First-principles data

orthorhombic Al2WZn [Pmm2] / PET-OMAD-S (machine-learned potential) / lowest optical phonon at the zone centre (negative if imaginary) 90.13 cm⁻¹